Crystal	Space group	Case	Method	Remark	Result
SSe<sub>6</sub>Zn<sub>7</sub>	Imm2, orthorhombic	neutral missing zinc atom (site 4 of 4), 28-atom cell, μ<sub>i</sub> = μ<sub>i</sub>(pure element)	LDA	doubtful: it includes the strain energy of another functional's geometry	formation enthalpy 3.42 eV
Ga<sub>3</sub>K	F222, orthorhombic	neutral missing potassium atom (19-fold site), 24-atom simulation cell, K-rich chemical potentials	TPSS	doubtful: it includes the strain energy of another functional's geometry	formation enthalpy 0.82 eV
AlPt<sub>5</sub>	C2/m, monoclinic	(1 0 0) surface plane, 17.2 Å thick layer	HSE06	-	mean density of states in a window of roughly ±0.2 eV centred on E<sub>F</sub> 0.559 states/eV per atom
Br<sub>3</sub>FrRb<sub>2</sub>	P-3m1, trigonal	-	PBEsol	without LO-TO splitting	maximum zone-center phonon frequency (no LO-TO splitting) 105 cm^-1